DFT results

formula, symmetry, case, theory, remark, result
elementary step RhF2* → RhF* + F* at the Al/Rh-terminated (110) surface of RhAl, -, -, rev-vdW-DF2, further bonds break past the saddle, "Rh-F separation at the saddle point for the dissociating bond 2.41 Å; magnitude of the imaginary frequency at the transition state in the rigid-slab approximation 59 1/cm; q_ads(TS), net Bader charge -1.84 e; ΔE_ZPE‡ for the forward reaction -0.04 eV"
gaseous InMe(PH3), -, name: methyl(phosphine)indium, ωB97M-V without VV10//ωB97X-D3(BJ), not checked against measurements, electronic contribution to the mean static polarizability 14.8 Å3
amorphous oxide with a metal composition of In:Ga:Zn = 10:1:1, -, "O atom (bonded to 4 In at 2.07 to 2.33 Å), defect-free, melt-quenched sample 1", HSE06 on r2SCAN geometries, such values missed their lab check; a learned potential made the glass, ¹⁷O quadrupole coupling constant (C_Q) -2.67 MHz
perovskite-structured BaTiO3, -, "(001) film at +1% biaxial strain, space group Amm2, pseudocubic axes a ≤ b, single domain at 0 K and fixed strain", LDA, "the same calculation in r2SCAN+rVV10 missed its lab check; functionals disagree over twofold along one direction; the cell is polar, so this may be a frozen ferroelectric's response", lowest principal static dielectric constant 34.7; intermediate principal static dielectric constant 58.1; largest eigenvalue of the static dielectric tensor 311
"NO/CoSi2(110), Co/Si-terminated surface", -, lateral cell area: 1.21 nm², optB88-vdW//rev-vdW-DF2, "not checked against measurements; a forced packing, past saturation", "average chemisorption or physisorption energy per adsorbate at 12.4 per nm², negative if bound -1.66 eV"
amorphous Si3N4 with 4.3 NH2 and 4.3 NH per nm², -, "reaction Mo(CO)6 → Mo(CO)5* + CO at a full inhibitor layer of 2,2,6,6-tetramethyl-3,5-heptanedione (enol) (bound by Hthd + NH2* → C11H19O2* + NH3; 1.7 per nm²), 1.16 nm² cell, gas at 10 Pa", transition-state theory on r2SCAN+rVV10, "not checked against measurements; from a constrained structure, not a true saddle; its edge-sharing tetrahedra may be unusually reactive; one patch of a glass that a learned potential made; the final products' energy is unknown; the slab has a lower form; with estimated vibrations", "log10(r_net / s⁻¹) per site at 150 °C, competing reactions neglected -61.9; log10(r_net / s⁻¹) per site at 250 °C, competing reactions neglected -50.2; log10(r_net / s⁻¹) per site at 350 °C, competing reactions neglected -42.1"
one adsorbed Ru atom on a (111)-oriented Cu substrate compressed by 3% along both in-plane directions, -, -, r2SCAN+rVV10, not checked against measurements, activation energy for adatom hopping along the easiest direction 0.013 eV
the reaction Mo((CH3)3CN)2* → Mo(CH3C(CH2)(CH3)N)((CH3)3CN)* + H* on Si-terminated tetragonal MoSi2(112), -, -, harmonic transition-state theory on RPBE//rev-vdW-DF2, -, "log10 of the forward rate constant in s⁻¹ at 200 °C -4.4; log10 of the forward rate constant in s⁻¹ at 300 °C -1.3; log10 of the forward rate constant in s⁻¹ at 400 °C 0.8; log10 kb (s⁻¹ per site, unit coverages) at 300 °C -9.6"
C on O's site in a stack of monoclinic HfO2(001) between TaC(001) electrodes, -, "1.3 Å from the electrode's outer plane at interface 1, at a site bonded to 2 Hf + 1 Ta, 7.5×10¹³ per cm²", PBEsol, one site in one model; the defect moves or rebonds away from this site, "electron transfer to the electrode from the defect (QTAIM/Bader), number of electrons -0.09; Bader charge of the C atom -1.09 e"
IGZO, "P2/m, no. 10", "N replacing O (N_{O}), Ga and Zn ordered in rows, charge 0, spin 1/2, on the O site with 2 Ga and 2 Zn at a mean 2.03 Å, about Cs symmetry, nucleus: Ga with 4 O at 1.87 to 2.20 Å and 1 N at 1.92 Å, 1.92 Å from the atom with the most spin, mean of 2 alike", HSE06, the isotropic part lacks core polarization, ⁶⁹Ga principal hyperfine coupling constant (smallest in magnitude) -120 MHz; intermediate-magnitude principal value of the ⁶⁹Ga hyperfine tensor -124 MHz; ⁶⁹Ga A-tensor eigenvalue of largest magnitude -126 MHz
Pt_4 on clean tetragonal W2N(001) (β-Mo2N structure), -, without surface reaction, RPBE, "the same calculation in r2SCAN+rVV10 missed its lab check; rests on an intact structure that is metastable against reacting with the surface; the surface is metastable, as it has a lower form", energy of the heaped or upright form less the flat-lying form 1.98 eV
diamond cubic silicon, -, "Ni–B defect pair (Ni_{i}–B_{Si}), energetically preferred configuration in each charge state", HSEsol, -, "lowest principal value of the elastic dipole tensor for q = -1, EF = E_VBM (positive = expansive) -9.7 eV; elastic dipole P_mid (intermediate eigenvalue, positive for outward expansion of the crystal), charge -1, EF = VBM -9.7 eV; elastic dipole tensor, max. principal value (q = -1, EF at VBM, > 0 for expansion) -9.1 eV"
single Ga atom on freestanding 1H-WS2 monolayer with one S vacancy in the top S layer, -, -, rev-vdW-DF2 on r2SCAN+rVV10 geometries, not checked against measurements, "crossing barrier from the upper face to the lower face, with the landed adatom as initial state 5.86 eV; through-sheet diffusion barrier from below, starting at the landing site 5.32 eV"
gaseous As(OH)3⁻, -, "doublet, in loosely held pieces, anion of: trihydroxyarsine", ωB97X-D3(BJ), -, E_ZPE 1.098 eV; ω_min (harmonic) 55 1/cm; max. harmonic vib. freq. 3903 1/cm
"slab model of the orthorhombic Pca21 Hf0.5Zr0.5O2 (101) surface (free-standing, 8 cation layers)", -, "c-axis polarization, alternating hafnium and zirconium planes, uptake of 4 H2O per face, negative face gaining 1 H⁺ from the positive face, both per 37 Å² cell", one-shot HSE06 on r2SCAN+rVV10 orbitals and geometries, this method missed its lab check; some molecules are loosely bound and turn easily; sensitive to the arrangement of H; the k-mesh can miss a band edge, ionisation energy I from bulk Ev at the surface with positive bound charge 7.04 eV; E_vac − E_VBM(bulk) at the negative polar surface 5.71 eV
gas-phase reaction SnH2(CO) → SnH2 + CO, -, -, a collision-limit estimate on CCSD(T)//PBE0-D3(BJ), not checked against measurements; at the collision or kT/h limit, log₁₀ of the upper-bound high-pressure-limit rate coefficient in s⁻¹ at 400 °C 13.1